tetragonal Br1 I1 Tl2 in P4/mmm
functional: GGA-PBE
CBM effective mass: 0.35 m0